| crystal | symmetry | system | theory | remark | hole eff. mass (directional harmonic avg.) [m₀] |
|---|---|---|---|---|---|
| corundum-type In2O3 | R-3c | +4.5% shear strain between [1-100] and [11-20] | HLE16 | doubtful | 1.955 |
| CaSeO4 (calcium selenate) | I4_1/a, no. 88 | - | PBEsol | doubtful | 5.892 |